DFT-HSE06 predicts that Ga interstitial near the amorphous HfO2/amorphous InGaZn4O7 interface (distance to interface 2 = 0.1 Å, in a-HfO2, CN(O) = 5 at q = +3, CN(O) = 5 at q = +1) (remark: one site in one model; shallow levels aren't counted) has a stable charge across the gap of amorphous InGaZn4O7 of 3 e.